Computed values

formula; space group; theory; remark; total energy per atom referenced to the wurtzite (B4) structure [meV/atom]
zinc-blende GaN; F-43m; DFT (PBEsol); doubtful: it includes the strain energy of another functional's geometry; 5.85